First-principles data

revPBE predicts that a 2D form of WSn$_{2}$S$_{6}$ has an electron work function of 6.03 eV.

PW91 gives CSi$_{9}$ (I-4m2, No. 119) a V/N of 18.4 Å3/atom.

MS2 gives Na2ZnS2 (P21/c) a calculated smallest direct gap of 2.708 eV.

HSE06+D3(BJ) predicts that Al$_{3}$PAs$_{2}$ (P3m1, No. 156) (strained +3% in shear between [11-20] and [0001]) has a calculated E$_{gap}$ of 1.95 eV.

DFT-PBEsol gives SrZrFe$_{4}$ (F-43m, No. 216) (FM) an electronic DOS in a window of about ±0.2 eV centered on the Fermi energy of 1.190 states/eV per atom, a DOS spin polarization near E$_{F}$ of -31.89 % and a maximum spin magnetic moment on a single atom of 2.103 Bohr magnetons.

DFT-r2SCAN predicts that WAlN$_{2}$ (P3m1, No. 156) (+3% isotropic strain within the (0001) plane) has an electronic DOS in a window of about ±0.2 eV centered on the Fermi energy of 0.715 states/eV per atom and an avg. Fermi velocity v$_{F}$ of 2.243 10⁵ m/s.

DFT-PBE gives CuIn (R-3m) (at 10 GPa) an electronic DOS in a window of about ±0.2 eV centered on the Fermi energy of 0.346 states/eV per atom and an avg. Fermi velocity v$_{F}$ of 12.03 10⁵ m/s.

DFT-PBEsol gives Sc$_{2}$GeSiO$_{7}$ (Cm, No. 8) (remark: without LO-TO splitting) an ω$_{max}$(Γ) of 1072 cm^-1.